compound & case & functional & remark & result \\
\hline
amorphous 1:3:2 indium-gallium-zinc oxide & Zn atom (bonded to 5 O; to 4 O without the defect; 2.55 Å from the defect) at interstitial H (charge -1; as a hydroxyl; nearest metals Ga at 2.5 Å, Zn at 2.5 Å, Zn at 2.6 Å, Ga at 2.7 Å and In at 2.9 Å) & HSE06 on r²SCAN geometries & such values missed their lab check; a learned potential made the glass; metals trap two of the electrons, and in HSE06 such forms are almost never as stable as charge +1; includes a lasting rearrangement of the glass & ⁶⁷Zn C_Q -17.1 MHz \\
Al(CH3CH(CH2)CH3)2(acac) adsorbed on Al/Cu-terminated θ-CuAl2(101) & acac: acetylacetonate & rev-vdW-DF2 & - & shortest adsorbate-to-substrate C–Cu bond distance 2.08 angstrom; shortest adsorbate-to-substrate C–Al bond distance 2.55 angstrom; shortest adsorbate-to-substrate O–Al bond distance 1.84 angstrom; longest Al–C bond in the adsorbed species 1.99 angstrom; largest C-C bond length inside the adsorbate 1.54 angstrom; longest Al–O bond in the adsorbed species 1.95 angstrom \\
antiparallel CdI$_2$-type ZnI$_2$ bilayer along the AbC AcB → AbC BaC sliding path & sites lettered from the bottom, anions in capitals & optB86b-vdW & not checked against measurements; sensitive to the choice of valence shells & interlayer E$_{bind}$ 16.83 meV/Å^2; barrier height along the sliding path 15.66 meV per unit cell; energy barrier per unit area for interlayer sliding 1.114 meV/Å^2; τ$_{max}$ for interlayer sliding 242 MPa \\
the Si vacancy on Ca/Si-terminated R-3m CaSi2(10-11) & ideal cut, lowest-energy termination & GGA-PBEsol & the same calculation in r2SCAN missed its lab check on pure metals' adatoms; may depend on the cell's size; this ideal face wouldn't be stable in equilibrium & activation energy for migration along [010] 0.87 eV; E$_f$ + E$_m$, diffusion ∥ [010], stoichiometric, 300 °C 1.26 eV \\